Simulation summary

MoO2I adsorbed on Si-terminated Mo5Si3(110) by rev-vdW-DF2 => shortest Mo–Si bond length between adsorbate and surface 2.40 Å, shortest bond from adsorbate Mo to surface Mo 2.72 Å, shortest I–Mo bond length between adsorbate and surface 2.82 Å, shortest O–Mo bond length between adsorbate and surface 2.02 Å, shortest O–Si bond length between adsorbate and surface 1.67 Å, Mo–I bond length in the adsorbate 2.96 Å
MoO2 on the Si-precovered (16.9 atoms nm⁻²), Si-terminated tetragonal MoSi2(112) surface, simulation cell of 1.24 nm² in the surface plane by rev-vdW-DF2 (remark: the surface itself rearranges; the layer rearranges into a lower form than its reference; the layer has a lower arrangement that the search missed) => shortest Mo–Si bond length between adsorbate and surface 2.41 Å, shortest bond from adsorbate Mo to surface Mo 3.15 Å, shortest O–Si bond length between adsorbate and surface 1.65 Å, longest molybdenum-oxygen bond length in the adsorbate 2.41 Å